Simulation summary

A native dysprosium interstitial in DyRbS2 (space group R-3m) was studied in r²SCAN+rVV10 with HSE06 band edges, where its number of unpaired non-4f electrons (q = +3) equals 0.00, its number of unpaired non-4f electrons (q = +2) equals 1, its number of unpaired non-4f electrons (q = +1) equals 2 and its number of unpaired non-4f electrons (q = 0) equals 3.
Within r²SCAN, Sr2BN2Cl (101) (space group Pnma) (terminated by Sr over N, Cl and B, from the bulk band edges) is found to have a CBM depth below vacuum of -0.06 eV.
Within DD-RSH-CAM, a tellurium-on-antimony substitution in YSbSe3 (space group P2_1/m) (remark: further charges may be stable) is found to have a transition level (−1/+1) above Ev of 0.71 eV and a transition level (−1/+1) below Ec of 0.75 eV.
A fluorine-on-oxygen substitution in BaNO3Cl (space group Pnma) (site 8d at 0.07 0.55 0.35, in equilibrium with the phases into which the crystal would decompose) was studied in r²SCAN with HSE06 band edges (remark: further charges may be stable), where its formation energy (charge +1, Fermi level at VBM) equals 1.59 eV, its formation energy (charge 0, Fermi level at VBM) equals 2.07 eV and its formation energy (charge -1, Fermi level at VBM) equals 5.13 eV.
Within r²SCAN with HSE06 band edges, S on Zn's site in Zn2OS (space group I-42d) (in the growth that favours it most) (remark: further charges may be stable) is found to have a formation energy with the Fermi level at midgap of 3.23 eV.
A sulfur-on-phosphorus antisite in InCdPS (space group R3m) was studied in r²SCAN+rVV10 with HSE06 band edges, where its donor level (0/+1) above Ev equals 1.56 eV and its donor level (0/+1) below Ec equals 0.01 eV.
A complex of a scandium-on-zirconium substitution and a tantalum-on-zirconium substitution in monoclinic zirconia was studied in HSE06 (remark: the host may rearrange around Sc_Zr(+1)), where its pairing energy for Sc_Zr^+1 + Ta_Zr^+1 ⇌ (Sc_Zr-Ta_Zr)^+2 (isolated defects minus complex) equals -0.02 eV.
ordered GeSe0.25S0.75 (-112) (space group P-1) (terminated by 2 S over Se) was studied in r²SCAN+rVV10, where its position of filled surface states above the valence band edge equals 0.14 eV and its azimuthally averaged tensile surface stress equals 0.1 N/m.
O on F's site in Y(CN2)F (space group P21/m) was studied in r²SCAN with HSE06 band edges (remark: further charges may be stable), where its PL FWHM (300 K, electron capture, initial charge 0) equals 0.63 eV.
Within r²SCAN, the (102) surface of CdSiN2 (space group I-42d) (ending in N over Cd2Si2N2, from the bulk band edges) is found to have a CBM depth below vacuum of 3.85 eV.
An oxygen-on-tellurium substitution in zinc telluride (ZnTe) was studied in HSE06, where its acceptor level (−1/0) above Ev equals 1.84 eV, its acceptor level (−1/0) below Ec equals 0.48 eV, its double acceptor level (−2/−1) above Ev equals 2.22 eV and its double acceptor level (−2/−1) below Ec equals 0.10 eV.
Within r²SCAN+rVV10, Sc2TeS2 (011) (space group Immm) (terminated by S over Sc) is found to have an E_surf of 0.52 J/m2.
Within r²SCAN with HSE06 band edges, a lithium-on-calcium substitution in antifluorite dicalcium germanide (in the growth that favours it most) is found to have a formation energy with the Fermi level at midgap of 0.94 eV.
Within r²SCAN, TlCs (011) (space group Fddd) (terminated by Cs over Cs and Cs) is found to have a computed band gap at the surface of 0.35 eV.
A random alloy of Mg0.875Zn0.125SiN2 (space group Pna21) was studied in HSE06, where its computed Eg^SOC equals 5.39 eV, its computed direct band gap equals 5.92 eV and its computed bowing constant of the band gap equals 0.49 eV.
Ir4SrB4 (130) (space group P4_2/n) (terminated by B over B and Ir) was studied in r²SCAN, where its E_surf equals 1.54 J/m2.
Within r²SCAN, the (111) surface of YNiB4 (space group I4/mmm) (ending in 3 B over 4 B) is found to have an azimuthally averaged tensile surface stress of 1.4 N/m.
Within r²SCAN, gamma-trititanium pentoxide (001) (space group C2/c) (terminated by a half layer of Ti over O, O, Ti and O) is found to have an out-of-plane displacement of outer titanium atoms (positive away from the slab centre) of -0.27 Å.
Mg2BaSi2O7 (11-2) (space group C2/c) (terminated by Ba (out of BaO) over Ba, O (out of BaO) and 4 O) was studied in r²SCAN, where its E_surf equals 1.01 J/m2.
Within r²SCAN, the (101) surface of Mo4CrSi3 (space group I4/mcm) (ending in Mo over Si) is found to have a μ_loc (topmost Cr atoms) of 3.09 μB.
A self-trapped electron in tetradymite-type Bi2Te2Se (space group R-3m) was studied in r²SCAN+rVV10 (remark: no self-trapped carrier was found), where its EST equals 0.00 eV.
SnSrSiO5 (130) (space group C2/c) (terminated by 2 O over O, from the bulk band edges) was studied in r²SCAN, where its ionization potential equals 7.08 eV.
Within HSE06, a complex of a sulfur-on-oxygen substitution and a tantalum-on-hafnium substitution in baddeleyite-type hafnium oxide (remark: the host may rearrange around S_O–Ta_Hf(+7); S_O–Ta_Hf(+7) may not be converged; a level of S_O–Ta_Hf may be missing) is found to have a metastable transition level (+6/+7) above Ev of 1.48 eV and a metastable transition level (+6/+7) below Ec of 4.21 eV.
Within r²SCAN, a neutral manganese vacancy in AlB2-type manganese diboride (Mn-rich) is found to have an unrelaxed defect formation energy of 1.70 eV and a total magnetic moment change ΔM of 4.6 μB.
Within r²SCAN, MnCrAs (101) (space group P4/nmm) (terminated by Mn over Cr) is found to have a work function Φ of 4.48 eV.
Within r²SCAN+rVV10 with HSE06 band edges, a bromine-on-selenium substitution in Al2SrSe4 (space group Cccm) (site 8l at 0.24 0.92 0) (remark: further charges may be stable) is found to have a full width at half maximum of the emission band at room temperature for hole capture at charge -1 of 0.66 eV.
A complex of a sulfur-on-nitrogen substitution and a boron vacancy in cubic boron nitride was studied in HSE06 (remark: S_N–v_B(0) has rearranged away from the named sites), where its total spin moment for q = 0 equals 0 μB.
Ca on Ga's site next to Zn on Ga's site in β-Ga2O3 (space group C2/m) was studied in HSE06, where its pairing energy for Ca_Ga^0 + Zn_Ga^0 ⇌ (Ca_Ga-Zn_Ga)^0 (isolated defects minus complex) equals 0.39 eV, its pairing energy for Ca_Ga^-1 + Zn_Ga^0 ⇌ (Ca_Ga-Zn_Ga)^-1 (isolated defects minus complex) equals 0.17 eV and its pairing energy for Ca_Ga^-1 + Zn_Ga^-1 ⇌ (Ca_Ga-Zn_Ga)^-2 (isolated defects minus complex) equals -0.40 eV.
Within r²SCAN, Ni2Mg2La (001) (space group C2/m) (terminated by Mg over Ni) is found to have a work function Φ of 3.12 eV.
MgMnC2O6 (01-12) (space group R-3) (terminated by a half layer of O over a half layer of C2O2, a half layer of O and MgMn, from the bulk band edges) was studied in HSE06, where its CBM depth below vacuum equals 2.30 eV.
Bi2HoO4Cl (102) (space group P4/mmm) (terminated by O over O and Bi) was studied in r²SCAN, where its E_surf equals 0.61 J/m2.
A native zinc interstitial in LiNbO3-type zinc metastannate (space group R3c) was studied in r²SCAN with HSE06 band edges (remark: further charges may be stable), where its double donor level (+1/+2) above Ev equals 3.09 eV, its double donor level (+1/+2) below Ec equals 0.05 eV, its donor level (0/+1) above Ev equals 3.13 eV and its donor level (0/+1) below Ec equals 0.01 eV.